First-principles data

formula & space group & functional & result \\
\hline
Ti2Co3NiSi4 & C222 & r2SCAN+rVV10 & cell volume per atom 13 A^3/atom \\
Cr₄AuGaC₂ & P-6m2 & r2SCAN meta-GGA & bulk modulus B0 208 GPa \\